Computed values

[transition-state theory on r2SCAN+rVV10] bare W(110), reaction [C4H9S]* + HfCp(NMe2)3 → NMe2* + [C4H9S]Hf(C5H5)(NMe2)2 (HfCp(NMe2)3 = (cyclopentadienyl)tris(dimethylamido)hafnium) at a full inhibitor layer of butanethiol (bound by BuSH → C4H9S* + ½ H2; 6.1 per nm²), 1.48 nm² cell, gas at 10 Pa (remark: not checked against measurements; an inhibitor lifts off the surface, over an unknown barrier; from a constrained structure, not a true saddle; the final products' energy is unknown; with estimated vibrations): log10(net TOF / s⁻¹) at 150 °C, without competing reactions = -104.0, log10(net TOF / s⁻¹) at 250 °C, without competing reactions = -85.5, log10(net TOF / s⁻¹) at 350 °C, without competing reactions = -72.9
[transition-state theory on HSE06-D3(BJ)//r2SCAN+rVV10] amorphous HfO2 with 6.7 OH per nm², reaction [C6H5O3P]H* + HfCl4 → [C6H5O3P]HfCl3* + HCl at a full inhibitor layer of phenylphosphonic acid (bound by PhPO3H2 + OH* → PC6H5O3* + H* + H2O; 3.3 per nm²), less one molecule per cell,, 1.19 nm² cell, gas at 10 Pa (remark: not checked against measurements; one patch of a glass that a learned potential made; with estimated vibrations): log10(net TOF / s⁻¹) at 150 °C, without competing reactions = 4.1, log10(net TOF / s⁻¹) at 250 °C, without competing reactions = 4.1, log10(net TOF / s⁻¹) at 350 °C, without competing reactions = 4.1
[transition-state theory on rev-vdW-DF2//r2SCAN+rVV10] clean Ru(0001), reaction [C6H5FN]* + Ru(tmm)(CO)3 → [C6H5FN]Ru(tmm)(CO)2* + CO (Ru(tmm)(CO)3 = tricarbonyl(trimethylenemethane)ruthenium) at a full inhibitor layer of FC6H4NH2 (bound by FC6H4NH2 → C6H5NF* + ½ H2; 2.5 per nm²), less one molecule per cell,, A = 1.57 nm², P = 10 Pa (remark: not checked against measurements; from a constrained structure, not a true saddle; with estimated vibrations): log10(net TOF / s⁻¹) at 150 °C, without competing reactions = -10.7, log10(net TOF / s⁻¹) at 250 °C, without competing reactions = -8.9, log10(net TOF / s⁻¹) at 350 °C, without competing reactions = -7.7
[transition-state theory on HSE06-D3(BJ)//r2SCAN+rVV10] amorphous SiO2 with 4.1 OH per nm², reaction C2F3O2* + H2O → CF3COOH + OH* at a full inhibitor layer of CF3COOH (bound by CF3COOH + OH* → C2O2F3* + H2O; 3.4 per nm²), 1.45 nm² cell, gas at 10 Pa (remark: r2SCAN+rVV10 missed its lab check on layers' densities and losses; an unconfirmed saddle; one patch of a glass that a learned potential made; the loss may only thin the layer; the slab has a lower form; with estimated vibrations): log10(net TOF / s⁻¹) at 150 °C, without competing reactions = -1.3, log10(net TOF / s⁻¹) at 250 °C, without competing reactions = -0.5, log10(net TOF / s⁻¹) at 350 °C, without competing reactions = 0.2, log10(net TOF / s⁻¹) at 450 °C, without competing reactions = 0.6
[transition-state theory on rev-vdW-DF2//r2SCAN+rVV10] wz-CoO(0001) with 5.7 bridging OH nm⁻², as a model of the native oxide on cobalt, reaction OH* + EtOH → OEt* + H2O (EtOH = ethanol), A = 1.40 nm², P = 10 Pa (remark: this method missed its lab check on sticking probabilities; an upper limit; includes a rearrangement of the surface; no saddle was found; this method nearly closes the oxide's gap): log10(net TOF / s⁻¹) at 150 °C, without competing reactions = 4.6, log10(net TOF / s⁻¹) at 250 °C, without competing reactions = 4.5, log10(net TOF / s⁻¹) at 350 °C, without competing reactions = 4.5, log10(net TOF / s⁻¹) at 450 °C, without competing reactions = 4.4
[transition-state theory on optB88-vdW//r2SCAN+rVV10] Si0.5Ge0.5(100) with Si–Ge dimers each carrying OH on the Si and H on the Ge, the OH alternating sides along the row, reaction Ru(EtCp)2 → Ru(EtCp)* + EtCp* (with further changes of bonds, opening one of the surface's Si-Ge bonds; Ru(EtCp)2 = bis(ethylcyclopentadienyl)ruthenium), A = 1.22 nm², P = 10 Pa (remark: r2SCAN+rVV10 missed its lab check on sticking probabilities; a higher saddle may lie on the way; crowded by its periodic images; one random arrangement of the alloy; other bonds change too; the product can fall back, so it assumes a further step that takes 1 s; with estimated vibrations): log10(net TOF / s⁻¹) at 150 °C, without competing reactions = -25.9, log10(net TOF / s⁻¹) at 250 °C, without competing reactions = -21.1, log10(net TOF / s⁻¹) at 350 °C, without competing reactions = -18.0, log10(net TOF / s⁻¹) at 450 °C, without competing reactions = -16.9
[transition-state theory on r2SCAN+rVV10] bare Cu(111), reaction Ru(EtCp)(NC4H4) → C11H12NRu* + H* (by C-H scission; Ru(EtCp)(NC4H4) = (ethylcyclopentadienyl)(pyrrolyl)ruthenium) at a full inhibitor layer of butanethiol (bound by BuSH → C4H9S* + ½ H2; 6.1 per nm²), 1.48 nm² cell, gas at 10 Pa (remark: not checked against measurements; a surface atom is drawn up, over an unknown barrier; from a constrained structure, not a true saddle; the final products' energy is unknown; with estimated vibrations): log10(net TOF / s⁻¹) at 150 °C, without competing reactions = -51.7, log10(net TOF / s⁻¹) at 250 °C, without competing reactions = -41.9, log10(net TOF / s⁻¹) at 350 °C, without competing reactions = -35.2
[transition-state theory on optB88-vdW//r2SCAN+rVV10] amorphous InGaZnO4 with 6.9 OH/nm², reaction Ru(tmm)(CO)3 → Ru(tmm)(CO)2* + CO (Ru(tmm)(CO)3 = tricarbonyl(trimethylenemethane)ruthenium) at a full inhibitor layer of aniline (bound by aniline + OH* → C6H6N* + H2O; 4.3 per nm²), A = 1.16 nm², P = 10 Pa (remark: not checked against measurements; from a constrained structure, not a true saddle; one patch of a glass that a learned potential made; the final products' energy is unknown; the slab has a lower form; with estimated vibrations): log10(net TOF / s⁻¹) at 150 °C, without competing reactions = -45.3, log10(net TOF / s⁻¹) at 250 °C, without competing reactions = -36.8, log10(net TOF / s⁻¹) at 350 °C, without competing reactions = -31.0
[transition-state theory on rev-vdW-DF2//r2SCAN+rVV10] bare Mo(110), reaction AlCl3 → AlCl* + Cl* + Cl* at a full inhibitor layer of aniline (bound by aniline → C6H6N* + ½ H2; 2.6 per nm²), less one molecule per cell,, 1.54 nm² cell, gas at 10 Pa (remark: not checked against measurements; the product can fall back, so it assumes a further step that takes 1 s; with estimated vibrations): log10(net TOF / s⁻¹) at 150 °C, without competing reactions = -1.8, log10(net TOF / s⁻¹) at 250 °C, without competing reactions = -1.5, log10(net TOF / s⁻¹) at 350 °C, without competing reactions = -1.2
[transition-state theory on r2SCAN+rVV10] bare cubic TaN(100), distorted, reaction Hf(OiPr)4 → Hf(OiPr)3* + OiPr* (Hf(OiPr)4 = tetraisopropoxohafnium), 1.54 nm² cell, gas at 10 Pa (remark: this method missed its lab check on sticking probabilities; a structure isn't fully relaxed; the ideal slab's distortion is peculiar to this cell; the product can fall back, so it assumes a further step that takes 1 s; with estimated vibrations): log10(net TOF / s⁻¹) at 150 °C, without competing reactions = -9.3, log10(net TOF / s⁻¹) at 250 °C, without competing reactions = -7.6, log10(net TOF / s⁻¹) at 350 °C, without competing reactions = -6.5, log10(net TOF / s⁻¹) at 450 °C, without competing reactions = -5.7
[transition-state theory on optB88-vdW//r2SCAN+rVV10] clean Co(0001), reaction CoCp(CO)2 → Co(C5H5)(CO)* + CO* (CoCp(CO)2 = dicarbonyl(cyclopentadienyl)cobalt) at a full inhibitor layer of acetylacetone (enol) (bound by Hacac → C5H7O2* + ½ H2; 2.7 per nm²), A = 1.47 nm², P = 10 Pa (remark: not checked against measurements; from a constrained structure, not a true saddle; the inhibitors move aside, over an unknown barrier; the top may be a constrained point on the way into the layer; with estimated vibrations): log10(net TOF / s⁻¹) at 150 °C, without competing reactions = -11.1, log10(net TOF / s⁻¹) at 250 °C, without competing reactions = -9.3, log10(net TOF / s⁻¹) at 350 °C, without competing reactions = -8.1
[transition-state theory on rev-vdW-DF2//r2SCAN+rVV10] Si(100)-(2×1), with one H on each dimer atom, carrying the product of Si-H* + MoO2Cl2 → Si-MoO2Cl* + HCl (with one of its O inserted into a bond of the surface), reaction MoOCl(μ-O)* + H2 → MoHO(μ-O)* + HCl, A = 1.18 nm², P = 10 Pa (remark: not checked against measurements; a barrierless path may exist; a lower path may exist; a spin crossing wasn't calculated; a structure isn't fully relaxed; the precursor's own reaction is doubtful): log10(net TOF / s⁻¹) at 150 °C, without competing reactions = -13.9, log10(net TOF / s⁻¹) at 250 °C, without competing reactions = -10.2, log10(net TOF / s⁻¹) at 350 °C, without competing reactions = -7.8, log10(net TOF / s⁻¹) at 450 °C, without competing reactions = -6.1
[transition-state theory on optB88-vdW//r2SCAN+rVV10] clean TiN(100), reaction [C4H7O2]* + Ru(EtCp)2 → EtCp* + [C4H7O2]Ru(EtCp)* (Ru(EtCp)2 = bis(ethylcyclopentadienyl)ruthenium) at a full inhibitor layer of butanoic acid (bound by nPrCOOH → C4H7O2* + ½ H2; 5.6 per nm²), less one molecule per cell,, A = 1.78 nm², P = 10 Pa (remark: not checked against measurements; a lower path may exist; from a constrained structure, not a true saddle; the final products' energy is unknown; with estimated vibrations): log10(net TOF / s⁻¹) at 150 °C, without competing reactions = -58.1, log10(net TOF / s⁻¹) at 250 °C, without competing reactions = -47.2, log10(net TOF / s⁻¹) at 350 °C, without competing reactions = -39.7
[transition-state theory on HSE06-D3(BJ)//r2SCAN+rVV10] amorphous TiO2 surface with an OH density of 4.1 nm⁻² and chemisorbed O-Mo(PhEt)(PhEt·H)* formed when Mo(PhEt)2 reacts at O-H* with H transferred to one ethylbenzene ligand, reaction Mo(PhEt)(PhEt·H)* + H2 → Mo(PhEt·H)(H2)* + PhEt (with the co-reactant's H-H bond parted), A = 1.46 nm², P = 10 Pa (remark: not checked against measurements; a higher saddle may lie on the way; a lower path may exist; an unconfirmed saddle; from a constrained structure, not a true saddle; its electronic state is in doubt; one patch of a glass that a learned potential made; the precursor's own reaction is doubtful): log10(net TOF / s⁻¹) at 150 °C, without competing reactions = -10.9, log10(net TOF / s⁻¹) at 250 °C, without competing reactions = -8.1, log10(net TOF / s⁻¹) at 350 °C, without competing reactions = -6.1, log10(net TOF / s⁻¹) at 450 °C, without competing reactions = -4.7
[transition-state theory on optB88-vdW//r2SCAN+rVV10] amorphous Al2O3 with 7.2 OH/nm², reaction O-H* + MoCl5 → O-MoCl4* + HCl at a full inhibitor layer of 1,2-ethanedithiol (bound by ethanedithiol + OH* → C2H5S2* + H2O; 2.7 per nm²), A = 1.11 nm², P = 10 Pa (remark: not checked against measurements; an unconfirmed saddle; one patch of a glass that a learned potential made; the separated products may be too high; the slab has a lower form; with estimated vibrations): log10(net TOF / s⁻¹) at 250 °C, without competing reactions = -5.8, log10(net TOF / s⁻¹) at 400 °C, without competing reactions = -5.0, log10(net TOF / s⁻¹) at 550 °C, without competing reactions = -4.5
[transition-state theory on rev-vdW-DF2//r2SCAN+rVV10] Cu2O(100) slab with 5.6 bridge-bonded OH per nm² (native Cu oxide model), reaction Ru(EtCp)2 → C14H17Ru* + H* (by C-H scission, and then H2O leaves to the gas; Ru(EtCp)2 = bis(ethylcyclopentadienyl)ruthenium) at a full inhibitor layer of 3-hexyne (bound by hexyne + H* → C6H11*; 2.8 per nm²), A = 1.43 nm², P = 10 Pa (remark: not checked against measurements; from a constrained structure, not a true saddle; the highest top is that of the by-product's leaving; with estimated vibrations): log10(net TOF / s⁻¹) at 150 °C, without competing reactions = -22.0, log10(net TOF / s⁻¹) at 250 °C, without competing reactions = -17.9, log10(net TOF / s⁻¹) at 350 °C, without competing reactions = -15.0
[transition-state theory on r2SCAN+rVV10] amorphous Si3N4 with 4.3 NH2 and 4.3 NH per 100 Å² of surface, reaction [C4H10O3Si]H* + MoCl5 → [C4H10O3Si]MoCl4* + HCl at a full inhibitor layer of butyltrihydroxysilane (bound by Si(nBu)(OH)3 + NH2* → SiC4H11O3* + NH3; 3.4 per nm²), A = 1.16 nm², P = 10 Pa (remark: not checked against measurements; from a constrained structure, not a true saddle; its edge-sharing tetrahedra may be unusually reactive; its electronic state is in doubt; one patch of a glass that a learned potential made; the slab has a lower form; with estimated vibrations): log10(net TOF / s⁻¹) at 250 °C, without competing reactions = -4.8, log10(net TOF / s⁻¹) at 400 °C, without competing reactions = -4.2, log10(net TOF / s⁻¹) at 550 °C, without competing reactions = -3.8
[transition-state theory on r2SCAN+rVV10] bare Pt(111), reaction [C4H7O]* + Hf(NMe2)4 → NMe2* + [C4H7O]Hf(NMe2)3* (Hf(NMe2)4 = tetrakis(dimethylamido)hafnium) at a full inhibitor layer of butanal (bound by butanal → C4H7O* + ½ H2; 5.4 per nm²), 1.67 nm² cell, gas at 10 Pa (remark: not checked against measurements; a structure isn't fully relaxed; from a constrained structure, not a true saddle; the final products' energy is unknown; the reference layer relaxed to a lower form; with estimated vibrations): log10(net TOF / s⁻¹) at 150 °C, without competing reactions = -33.9, log10(net TOF / s⁻¹) at 250 °C, without competing reactions = -28.6, log10(net TOF / s⁻¹) at 350 °C, without competing reactions = -24.9
[transition-state theory on r2SCAN+rVV10] hydroxylated monoclinic ZrO2 (-111) surface with a bridging OH density of 4.5 nm⁻², reaction Zr(NMe2)4 → Zr(NMe2)4* (between the inhibitors; Zr(NMe2)4 = tetrakis(dimethylamido)zirconium) at a full inhibitor layer of butanethiol (bound by BuSH + OH* → C4H9S* + H2O; 3.0 per nm²), less one molecule per cell,, A = 1.33 nm², P = 10 Pa (remark: not checked against measurements; a lower path may exist; from a constrained structure, not a true saddle; the product can fall back, so it assumes a further step that takes 1 s; the top may be a constrained point on the way into the layer; with estimated vibrations): log10(net TOF / s⁻¹) at 150 °C, without competing reactions = 0.3, log10(net TOF / s⁻¹) at 250 °C, without competing reactions = -3.5, log10(net TOF / s⁻¹) at 350 °C, without competing reactions = -6.4